Task: estimate the ωB97X-D3(BJ) result for gaseous [(NbF5)2]⁺ (doublet, cation of: niobium pentafluoride dimer).
Answer: least positive Hirshfeld charge at a single Nb center 1.17 e, highest Hirshfeld charge on any Nb atom 1.18 e, least positive Hirshfeld charge at a single F center -0.20 e, highest Hirshfeld charge on any F atom 0.12 e, integrated spin density on each Nb atom (Hirshfeld partitioning) 0.00 and lowest Hirshfeld spin population (Nα − Nβ) on one F atom 0.00